Computed values

When gallium-site iron (FeGa) (site 1 of 2) in In$_{2}$GaAs$_{3}$ (R3) (substitution level 1/4) is calculated with HSE, the computed largest gap near E$_{F}$ is 0.541 eV, the computed highest occupied to lowest unoccupied eigenvalue gap is 0.541 eV, the total spin magnetic moment of the cell is 5 μB and the maximum site-projected spin moment is 3.767 μB.
We ran PET-OMAD-S (machine-learned potential) on a neutral Ba vacancy (site 1 of 2) in Ba6IrPtAu2 (R3) (30-atom cell, from the pure elements) and found that its formation enthalpy is 2.21 eV.
We ran optB88-vdW on Zr$_{2}$Nb (P4/nmm) and found that its D(E) averaged from about 0.2 eV below to about 0.2 eV above E$_{F}$ is 1.474 states/eV per atom.
We ran DFT-LDA on Ge substituting for As (site 1 of 2) in AsTeS2 (P1) (1 in 8) (remark: doubtful: it includes the strain energy of another functional's geometry) and found that its substitution energy is -0.64 eV.